First-principles data

Within TPSS, PbZrS3 (Pm-3m) is found to have a theoretical minimum direct band gap of 1.077 eV.